First-principles data

formula & system & method & remark & A_iso(¹⁷⁷Hf) [MHz] & axial part (A∥ − A_iso)/2 of the ¹⁷⁷Hf hyperfine tensor [MHz] \\
\hline
baddeleyite-type HfO2 & missing Hf atom, charge -1, spin 1/2, about C1 symmetry, nucleus: Hf with 7 O at 2.02 to 2.26 Å, 3.1 Å from the atom with the most spin & hybrid DFT (HSE06) & the state is in doubt; the isotropic part lacks core polarization & -5.22 & 0.54 \\